DFT results

Crystal & Symmetry & Case & Functional & Remark & Result \\
\hline
SrTaSbO$_{6}$ & P$\bar{3}$1c & - & r2SCAN shifted to the HSE06 gap & - & onset of direct absorption at 1 per μm 5.27 eV; computed onset above band gap 0.41 eV; onset of direct absorption at 10 per μm 5.66 eV; direct absorption at 589 nm 0.00 per μm; efficiency of an ideal solar cell 0.5 μm thick by direct absorption 0.0 % \\
Hf$_{4}$MnFe$_{3}$ & P4/mmm & - & r2SCAN & - & net moment 0.17 μB per atom \\
Ba$_{2}$Mg$_{5}$Zn$_{5}$ & Pmmm & - & r2SCAN & - & states at the Fermi level per eV per atom of its element (Ba 5d) 1.25; states at the Fermi level per eV per atom of its element (Zn 3d) 0.006 \\
Ag4AuAl & Cmmm & - & r2SCAN & - & mean interband ε2 from 800 to 2500 nm 36 \\
Mg$_{6}$Ga$_{12}$Sn & R$\bar{3}$ & - & r2SCAN & - & interband ε2 (0.5 eV) 162; interband ε2 (0.75 eV) 121; interband ε2 (1 eV) 89; interband ε2 (1.25 eV) 66; interband ε2 (1.5 eV) 48; interband ε2 (2 eV) 29 \\
C$_{11}$H$_{16}$O$_{8}$ & P2$_{1}$ & - & r2SCAN+rVV10 & - & electrons per atom (filled shells, C 2p) 2.5; band centre from the valence band top (filled shells, C 2p) -5.67 eV; electrons per atom (filled shells, H 1s) 0.6; band centre from the valence band top (filled shells, H 1s) -5.73 eV; electrons per atom (filled shells, O 2p) 4.6; band centre from the valence band top (filled shells, O 2p) -4.02 eV \\
AgAuBr$_{4}$ & C2/c & - & r2SCAN+rVV10 & - & field gradient Vzz (Ag) 2.98 ×10²¹ V/m²; field gradient's asymmetry (Ag) 0.10 \\
Li3CaZn8 & P3m1 & - & r2SCAN & - & volume 16.4 Å³ per atom \\
HfTiAu$_{2}$ & P4mm & - & r2SCAN & - & volume 18.1 Å³ per atom \\
FeTaO$_{4}$ & P2/c & - & r2SCAN+U & - & mean Bader basin volume (Fe) 7.6 Å³; mean Bader basin volume (Ta) 9.1 Å³; mean Bader basin volume (O) 12.2 Å³ \\
Y$_{4}$Mg$_{2}$C & Cmmm & - & r2SCAN & - & interband ε2 (3 eV) 11; interband ε2 (5 eV) 4.5 \\
WMo$_{3}$Te$_{4}$S$_{4}$ & P$\bar{6}$m2 & - & r2SCAN+rVV10 & - & permittivity at 633 nm (ε1) 16; permittivity at 633 nm (ε2) 13 \\
NbW$_{3}$ & Immm & - & r2SCAN & - & nearest neighbours (W–W) 2.75 Å; nearest neighbours (Nb–W) 2.77 Å \\
Sr$_{2}$AuZn$_{4}$Ga$_{3}$ & P$\bar{4}$m2 & - & r2SCAN & - & permittivity at 633 nm (ε1) -6.5; permittivity at 633 nm (ε2) 19 \\
YIrPdIn & F$\bar{4}$3m & - & r2SCAN & - & states at Fermi level with spin-orbit coupling 0.50 per eV per atom \\
La2CoFeO6 & R-3 & - & r2SCAN+U & - & effective density of valence states at 300 K 1.1e+20 per cm³; distance to the next valence band of its spin 0.04 eV; distance to the valence top of the other spin 0.31 eV \\
CsNa$_{2}$CuO$_{2}$ & I4/mmm & - & r2SCAN & - & bulk over shear modulus 4.77; longitudinal sound speed 3.52 km/s; transverse sound speed 1.42 km/s; mean sound speed 1.61 km/s; Debye temperature 184 K; minimum lattice thermal conductivity 0.52 W/(m K) \\
YPt$_{5}$Ge & P4/mmm & - & r2SCAN & - & field gradient Vzz (Y) -1.51 ×10²¹ V/m²; field gradient's asymmetry (Y) 0.00; field gradient Vzz (Ge) 2.01 ×10²¹ V/m²; field gradient's asymmetry (Ge) 0.00; quadrupole coupling size (Ge) 9.50 MHz; highest NQR line (Ge) 1.58 MHz \\
MnCoB & Fmmm & - & r2SCAN & - & volume 9.1 Å³ per atom \\
CsNp$_{2}$O$_{7}$ & Pm & 237Np Mössbauer spectrum & r2SCAN & - & mean isomer shift against NpAl2 -65 mm/s \\
(NH$_{4}$)$_{4}$HgBr$_{6}$ & P4/mnc & - & r2SCAN+rVV10 & - & nearest neighbours (N–H) 1.02 Å; nearest neighbours (H–Br) 2.33 Å; nearest neighbours (Hg–Br) 2.54 Å \\
Pt$_{2}$TiAl & I4/mmm & - & r2SCAN & - & field gradient Vzz (Ti) -1.66 ×10²¹ V/m²; field gradient's asymmetry (Ti) 0.00; quadrupole coupling size (Ti) 9.91 MHz; highest NQR line (Ti) 2.12 MHz; field gradient Vzz (Al) -1.17 ×10²¹ V/m²; field gradient's asymmetry (Al) 0.00 \\
C9H13N3O3 & P-1 & - & r2SCAN+rVV10 & - & volume 8.4 Å³ per atom \\
SrZnSb$_{2}$ & P4/nmm & - & r2SCAN+rVV10 & - & wavelength (dip in reflectance) 620 nm; reflectance (dip in reflectance) 27 % \\
SrAgAs & P6$_{3}$/mmc & - & r2SCAN & - & electron density of states mass 0.039 m_e; effective density of conduction states at 300 K 2e+17 per cm³; distance to the next conduction band 0.58 eV; hole mass 0.17 m_e; hole density of states mass 0.34 m_e; effective density of valence states at 300 K 5.1e+18 per cm³ \\
K2MnVF6 & Fm-3m & - & r2SCAN+U & - & computed least direct gap 2.61 eV \\
SrHg$_{2}$Sn$_{2}$ & C2/m & - & r2SCAN & - & absorption of a small sphere in water (400 to 700 nm) 12 μm²/μm³; absorption of a small sphere in water (700 to 1350 nm) 3.6 μm²/μm³ \\
FeCo$_{2}$Al$_{4}$ & I4/mmm & - & r2SCAN & metallic, and in good metals electrons carry most of the heat & bulk over shear modulus 1.30; longitudinal sound speed 7.25 km/s; transverse sound speed 4.46 km/s; mean sound speed 4.93 km/s; Debye temperature 623 K; minimum lattice thermal conductivity 1.6 W/(m K) \\
Y$_{2}$NbIr$_{4}$Si$_{3}$ & P$\bar{4}$m2 & - & r2SCAN & - & electrons per atom (filled shells, Si 3p) 2.9; band centre from the Fermi level (filled shells, Si 3p) -4.26 eV \\
Sc$_{5}$CuIn$_{3}$ & P6$_{3}$/mcm & - & r2SCAN & - & absorption of a small sphere in water (400 to 700 nm) 24 μm²/μm³; absorption of a small sphere in water (700 to 1350 nm) 6.4 μm²/μm³ \\
RbIn$_{2}$NpI$_{6}$ & R3 & - & r2SCAN+rVV10 & - & sizes of spin moments (with spin-orbit coupling, Np) 3.72 μB; net spin moment (with spin-orbit coupling) 3.89 μB per formula unit \\
ThAl$_{4}$C$_{4}$ & I4/m & - & r2SCAN & - & mean Bader charge (Th) 2.21 e; mean Bader charge (Al) 2.36 e; mean Bader charge (C) -2.92 e \\